First-principles data

Formula  Space group  System  Theory  Remark  Result  experiment
monoclinic Cd3Zn3Te5Se  Cm, No. 8  -  vdW-DF2  doubtful  me* 0.13 m_e  -
monoclinic MgSbSe2Br  C2/m, No. 12  -  DFT-PBEsol  -  directional harmonic mean hole mass ⟨1/mh*⟩⁻¹ 1.181 m_e; polycrystalline shear modulus in the Voigt-Reuss-Hill approximation 19.99 GPa; E_VRH 49.57 GPa; Voigt-Reuss-Hill Poisson ratio ν_VRH 0.240; aggregate compressional wave velocity VP 3.414 km/s  -
rhombohedral In4PSb3  R3m, No. 160  -  PET-OMAD-S (machine-learned potential)  -  lowest optical-branch frequency at the BZ center (negative for an imaginary mode) 29.55 1/cm  -
orthorhombic MgCdAs4  F222, No. 22  1 + 1 superlattice  DFT-r2SCAN  -  mean atomic volume 24.8 Å³ per atom  -
MgCd3SeTeS2  Amm2  -  BEEF-vdW  -  mean atomic volume 29.3 Å³ per atom  -
2H-Ge  -  +2.4% biaxial strain in the (0001) plane  DFT-PBEsol  -  calculated Eg 0.00 eV  -
orthorhombic LaScPt2Zn  F222, No. 22  -  DFT-r2SCAN  -  calculated Eg 0.00 eV  -
tetragonal AgCuHgSnTe4  I-4, No. 82  at 6 GPa  DFT-r2SCAN  without LO-TO splitting  highest-frequency Γ mode without LO–TO splitting 211 1/cm  -
rhombohedral Zn2InGa3O8  R-3m, No. 166  -  MACE-MPA-0 (machine-learned potential)  -  mean atomic volume 11.4 Å³ per atom  -
rhombohedral Pt3C  R-3c, No. 167  -  r2SCAN+rVV10  -  mean atomic volume 13.3 Å³ per atom  -
rhombohedral TiTaCuC  R3m, No. 160  -  DFT-PBEsol  -  formation energy per atom -0.38 eV atom⁻¹  -
tetragonal Ga2MoWO8F2  P-4m2, No. 115  -  r2SCAN+D3(BJ)  -  calculated direct gap Eg,dir 3.730 eV  -
monoclinic In4SnO8  C2/m, No. 12  -  DFT-r2SCAN  without LO-TO splitting  highest-frequency Γ mode without LO–TO splitting 715 1/cm  -
tetragonal BaClBr  P4/nmm, No. 129  -  DFT-HSE06  -  mean atomic volume 35.6 Å³ per atom  -
tetragonal NiCuS2  P-4m2, No. 115  -  r2SCAN+rVV10  -  near-Fermi-level density of states (DOS, window half-width ≈ 0.4 eV) 0.927 states/eV per atom; polycrystalline shear modulus in the Voigt-Reuss-Hill approximation 15.70 GPa; E_VRH 41.33 GPa; elastic stiffness c11 79.93 GPa; elastic stiffness c12 36.99 GPa; elastic stiffness c13 22.00 GPa  -
AgCuAsO4  I-4  +1.5% shear strain between [100] and [001]  SevenNet-0 (machine-learned potential)  -  total energy per atom referenced to zero strain 0.157 meV atom⁻¹; shear stress component 0.229 GPa  -
hexagonal NbNiSn  P6_3/mmc, No. 194  -  DFT-r2SCAN  -  near-Fermi-level density of states (DOS, window half-width ≈ 0.2 eV) 0.746 states/eV per atom; orientationally averaged unscreened plasma frequency 2.686 eV; free-carrier plasma energy in the ab plane 2.357 eV; c-axis Drude plasma frequency 3.245 eV; orientationally averaged ρλ figure of merit 19.40 10⁻¹⁶ Ω m²; in-plane ρ0 × λ (⊥ c) 24.93 10⁻¹⁶ Ω m²  -
tetragonal MoGeAs  P4/nmm, No. 129  -  DFT-PBEsol  -  mean atomic volume 15.9 Å³ per atom  -
BaSrTa2O6  P4/mmm  +3.6% shear strain between [001] and [110]  DFT (LDA)  -  near-Fermi-level density of states (DOS, window half-width ≈ 0.2 eV) 0.230 states/eV per atom; total energy per atom referenced to zero strain 3.072 meV atom⁻¹; shear stress component 2.169 GPa  -
tetragonal HfZrCuIn  I4/mmm, No. 139  at 15 GPa  SevenNet-0 (machine-learned potential)  -  lowest optical-branch frequency at the BZ center (negative for an imaginary mode) 71.53 1/cm  -
orthorhombic ReRh2  Cmcm, No. 63  at 5 GPa  DFT-r2SCAN  -  lattice parameter along the a axis 2.690 Å; b 14.12 Å; lattice parameter c 4.321 Å; density ρ 15.86 g/cm3; average nearest-neighbor distance ⟨dNN⟩ 2.650 Å; shortest center-to-vertex distance in the Rh coordination polyhedron 2.634 Å  -
Ga3AlPAs3  R3m  -1.2% biaxial strain in the (11-20) plane  DFT-HSE06  -  lattice parameter along the a axis 3.951 Å; lattice parameter c 38.54 Å; density ρ 4.661 g/cm3; average nearest-neighbor distance ⟨dNN⟩ 2.402 Å; shortest center-to-vertex distance in the Ga coordination polyhedron 2.350 Å; longest Ga bond length in the first coordination shell 2.440 Å  -
monoclinic Sc2MoAl2Ga  C2/m, No. 12  -  PBEsol+DMFT  -  largest paramagnetic-state d-shell local moment at long times 0.180 Bohr magnetons; maximum instantaneous local moment of a d shell 1.790 Bohr magnetons; quasiparticle mass enhancement factor m*/mb 1.054  -
trigonal CaMgPd2Ge2  P-3m1, No. 164  -  PET-OMAD-S (machine-learned potential)  -  mean atomic volume 18.4 Å³ per atom  -
W2SeS2Te  Cm  +1% uniaxial strain along [001]  rVV10  without LO-TO splitting  highest-frequency Γ mode without LO–TO splitting 390 1/cm  -
InNbO4  Cmcm  -  DFT-r2SCAN  -  density ρ 5.089 g/cm3; average nearest-neighbor distance ⟨dNN⟩ 1.889 Å; lattice parameter along the a axis 6.006 Å; b 8.877 Å; lattice parameter c 6.652 Å; avg. NN distance at the Nb site (4 neighbors) 1.855 Å  -
monoclinic TiNbCo10  C2/m, No. 12  -  DFT (LDA)  doubtful: it includes the strain energy of another functional's geometry  formation energy per atom -0.11 eV atom⁻¹  -
orthorhombic Zr6Cr3Ir2Pt  Cmmm, No. 65  -  PET-OMat-S (machine-learned potential)  -  bulk elastic modulus 140 GPa  -
K3LiO2  Pn-3m  -  DFT-r2SCAN  -  directional harmonic mean hole mass ⟨1/mh*⟩⁻¹ 4.084 m_e  -
cubic AgCuSi  F-43m, No. 216  -  SCAN+rVV10  -  mean atomic volume 15.5 Å³ per atom  -
kesterite Ag2ZnSnS4  -  -  DFT-r2SCAN  -  lattice parameter along the a axis 5.818 Å; lattice parameter c 10.86 Å; density ρ 4.770 g/cm3; average nearest-neighbor distance ⟨dNN⟩ 2.402 Å  a = 5.776 Å (tetragonal), density = 4.822 g/cm³ (pirquitasite, calculated from X-ray cell, X-ray diffraction)
tetragonal K3In2Cl5  I4/mmm, No. 139  -  DFT-PBEsol  -  lowest optical-branch frequency at the BZ center (negative for an imaginary mode) 17.29 1/cm; ε∞ (isotropic average) 3.768; static refractive index n(0) averaged over directions 1.941  -